Computed values

DFT (LDA) predicts that an atomically thin sheet of 1T-SnSe₂ (space group P3̄m1, no. 164) (2L) has a calculated minimum direct energy gap of 0.800 eV. In the lab, bulk SnSe2 (CdI2 type, P-3m1) shows a smallest direct gap of 1.62 eV (single crystal, 300 K, forbidden direct transitions, optical absorption edge).

DFT-PBEsol predicts that La₃BiAl₄O₁₂ (space group Im3̄m, no. 229) has a ΔE_f of -3.1 eV per atom.